With rev-vdW-DF2, we obtain for an ordered monolayer of the thiol C10H5F17S (R-SH → RS* + H*, R = 1H,1H,2H,2H-perfluorodecyl, H* on a surface anion) on bare monoclinic HfO2(-111) (remark: this kind of calculation missed its lab check; at one density or more, protons moved, so the layer isn't quite the equation's product) a packing density with the lowest energy per molecule (out of 2.29 and 3.44) of 2.29 molecules/nm².
With rev-vdW-DF2, we obtain for an ordered monolayer of the thiol C12H10S (R-SH → RS* + ½ H2, R = biphenyl-4-yl) on adsorbate-free Cu(100) surface (remark: this kind of calculation missed its lab check; without the metal adatoms that real thiolates bind) a packing density with the lowest energy per molecule (out of 3.94, 4.51 and 5.26) of 3.94 molecules/nm².
Calculations on an ordered monolayer of the alkyne C20H38 (R-C≡CH → RCC* + ½ H2, R = octadecyl) on adsorbate-free Mo(110) surface with BEEF-vdW on rev-vdW-DF2 geometries (remark: this kind of calculation missed its lab check) yield a packing density with the lowest energy per molecule (out of 3.58, 4.09 and 4.77) of 3.58 molecules/nm².
Calculations on an ordered monolayer of the thiol C11H24OS (R-SH → RS* + H*, R = 11-hydroxyundecyl, H* on a surface anion) on unfunctionalized Cu₂O(111) with rev-vdW-DF2 (remark: this kind of calculation missed its lab check; a non-stoichiometric surface may be more stable; at one density or more, the molecules pull a cation off the surface, and may etch it; at one density or more, includes a rearrangement of the surface) yield a packing density with the lowest energy per molecule (out of 3.23 and 4.84) of 4.84 molecules/nm².